First-principles data

Q: What does HISS give for AgIrRu4 (P3m1)?
A: The theoretical VBM–CBM gap is 0.0 eV.

Task: estimate the HSE06 hybrid DFT result for AlLuPd (Pnma).
Answer: ΔEf -1.0 eV per atom

Task: estimate the HSE06 hybrid DFT result for CaInNO (Pca2_1).
Answer: theoretical VBM–CBM gap 2.0 eV

Q: What does HSE06 hybrid DFT give for AuP2Sn4 (C2/m)?
A: The ΔEf is 0.0 eV per atom.